| Compound | Space group | System | Functional | Remark | Substitutional energy [eV] |
|---|---|---|---|---|---|
| Nb5Ru | C2/m | Ta substituting for Nb (site 1 of 3), 1 in 20 | r²SCAN | - | -0.10 |
| Ti3VFe4 | P4/mmm | Mo substituting for Fe (8-fold site), 1 in 16 | MACE-MPA-0 (machine-learned potential) | - | 0.97 |
| MgLaCuGa | F-43m | Pb substituting for Mg, 1 in 8 | PET-OMat-S (machine-learned potential) | - | 0.18 |
| 1T-TiTe2 | - | Sn replacing Te (SnTe), 1 in 18 | PET-OMat-S (machine-learned potential) | doubtful: it includes the strain energy of another functional's geometry | 1.57 |